Calculated properties

crystal; symmetry; system; method; remark; result
near-interface Si dangling bond backed by three Si, HfSiO₄ on Si(001); -; 0.5 Å into the Si from interface 2, the lower (001) face of Si against HfSiO4, total charge 0, reaction: Si-Cl + H2O → Si-OH + HCl; RPBE + transition-state theory with a kT/h prefactor; "one path at one site in one model; more than one step, with one saddle converged; not checked against measurements"; "order of magnitude, log10(k/s⁻¹), of the forward rate with zero-point vibrational energy correction at 125 °C -1.7; order of magnitude, log10(k/s⁻¹), of the forward rate with zero-point vibrational energy correction at 400 °C 4.5"
reaction NiCp(NO)* → Ni(Cp)* + NO* on Al/Ni-terminated NiAl(110) precovered with 12.8 Al per nm²; -; simulation cell of 0.94 nm² in the surface plane; optB88-vdW//rev-vdW-DF2; "the same calculation in rev-vdW-DF2 missed its lab check on clean surfaces' barriers; the surface itself rearranges; it binds differently on the clean surface"; coverage-induced shift of the transition-state energy from its clean-surface value, both relative to the gas phase -1.22 eV
hydroxylated (101) face of α-cristobalite SiO₂ with 4.9 OH nm⁻² present as single silanols; -; band of the O-H stretch of OH bonded to Hf (one mode per cell) at the reacting site after the step Hf-O-H* + AlMe3 → Hf-O-AlMe2* + CH4 (earlier: HfCl4 binds at O-H and loses Cl as HCl, then H2O replaces the grafted group's Cl with OH, releasing HCl (three times)), lateral cell size 1.6 nm²; rev-vdW-DF2; "not checked against measurements; the product may have lower forms"; infrared band strength per cell for out-of-plane polarisation 31 km/mol
bare Si(100) p(2×2) surface with tilted dimers; -; "Mo atom (in ClMoO2; bonded to 2 O and Cl, and to Si of the surface) of reacted MoO2Cl2 (split into ClMoO2 (on Si) and Cl (on Si)), θ = 0.85 nm⁻²"; r2SCAN on r2SCAN+rVV10 geometries; other products may be lower; "Bader charge on Mo in the ground state 1.57 e; ground-state spin moment on the molybdenum atom 1.60 Bohr magnetons"
defect complex of an oxygen vacancy and an added nitrogen atom near the a-Al₂O₃/a-InGaZnO₄ heterointerface; -; 1.4 angstroms inside the Al₂O₃ (amorphous) from interface 2; hybrid DFT (HSE06); "one site in one model; the passivant doesn't stay bonded at the defect; this method missed its lab check"; a_iso (14N, atom with the most spin, q = +4) 43.6 MHz
the reaction Ru(chd)(CO)3* → Ru(chd)(CO)2* + CO* on Al-terminated RuAl(100) precovered with 14.9 Al per nm²; -; 1.61 nm² cell, chd: 1,3-cyclohexadiene; rev-vdW-DF2; "this method missed its lab check on clean surfaces' barriers; the saddle has no imaginary mode on a rigid slab; the layer is metastable"; Ea,app (from the gas-phase reactant) -0.97 eV
amorphous In-Ga oxide (In:Ga = 2:1); -; O atom (bonded to 3 In and 1 Ga at 1.92 to 2.40 Å), defect-free, quenched sample 6; HSE06 on r2SCAN geometries; "such values missed their lab check; a learned potential made the glass"; ¹⁷O quadrupole coupling C_Q (eQV_zz/h) 2.23 MHz
rhombohedral perovskite LaAlO₃; -; strontium at the lanthanum position, total magnetization (μB): 1 for q = 0, 0 for q = -1; hybrid DFT (HSE06); -; "mass-weighted atomic displacement between the relaxed 0 and -1 charge states 2.43 amu^½ Å; maximum atomic displacement between charge states 0 and -1 0.12 Å"
hexagonal Ru; P6₃/mmc; substitutional-interstitial Mn-O pair (Mn on the Ru site), supercell of 96 sites, d_pair = 1.80 Å, no host neighbors in common, CN(O–Ru) = 3; DFT (r2SCAN); "not checked against measurements; the functionals find different magnetic states"; Eb (positive if bound) 0.648 eV
gaseous InMe(iBu); -; name: isobutyl(methyl)indium; binary-encounter-Bethe (BEB) theory on G0W0 levels//ωB97X-D3(BJ); not checked against measurements; "Maxwellian EII rate coefficient at kT_e = 2 eV 1.1e-15 m³/s; Maxwellian EII rate coefficient at kT_e = 3 eV 6.4e-15 m³/s; Maxwellian EII rate coefficient at kT_e = 5 eV 3.3e-14 m³/s; Maxwellian EII rate coefficient at kT_e = 10 eV 1.5e-13 m³/s"
MoO(OH)Cl2 adsorbed on Mo/Si-terminated tetragonal MoSi2(110); -; -; r2SCAN+rVV10//rev-vdW-DF2; the same calculation in rev-vdW-DF2 missed its lab check; formation energy w.r.t. Mo(s) + HCl(g) + H₂O(g) + H₂(g) -4.50 eV
CH3I adsorbed on Si/Ti-terminated C54-TiSi2(131) (axes a < b < c); -; -; RPBE//rev-vdW-DF2; the same calculation in rev-vdW-DF2 missed its lab check; "ΔE_ads (negative for stable adsorption) -0.45 eV; formation energy relative to CH₄(g), HI(g) and H₂(g) 0.28 eV"
orthorhombic Si₂N₂O; Cmc2₁; fluorine at the oxygen position, total spin moment of 1 μB in the 0 charge state and 0 μB in the -1 charge state, with a metastable structure in the 0 charge state; HISS; "one charge is never the lowest (negative U); it has rearranged away from the named sites; one vibration describes it poorly; such values missed their lab check"; "SHR in charge state 0, from the geometry of charge state -1 97; ħΩ (charge 0, 0/-1 configuration coordinate) 23 meV; SHR in charge state -1, from the geometry of charge state 0 79; ħΩ (charge -1, 0/-1 configuration coordinate) 40 meV; luminescence band width at 0 K for capture of a hole by the defect with charge -1 0.62 eV"
reaction Al(C2H5)2(hfac)* → Al(C2H5)(hfac)* + C2H5* on Al/Cu-terminated θ-CuAl2(101); -; hfac: hexafluoroacetylacetonate; RPBE//rev-vdW-DF2; this method puts whole depositions too far uphill; surface reaction energy ΔE, each adsorbate in its own cell -0.64 eV
amorphous In2O3; -; "O atom (bonded to 4 In; 3.78 Å from the defect) at two interstitial H from a split H2 (charge 0; as one H on metal and a hydroxyl; the metals nearest to either H are In at 1.7 Å, In at 2.7 Å, In at 2.8 Å, In at 2.9 Å and In at 3.2 Å)"; LAK on r2SCAN geometries; "such values missed their lab check; a learned potential made the glass; includes a lasting rearrangement of the glass"; ¹⁷O quadrupole coupling C_Q (eQV_zz/h) 1.13 MHz
an extra Ni atom in amorphous In2O3; -; charge +3, mean over cells; DFT (r2SCAN); "not checked against measurements; a learned potential made the glass; a lower path may be missing"; migration energy barrier to a distance of 10 Å, referenced to the lowest site 2.76 eV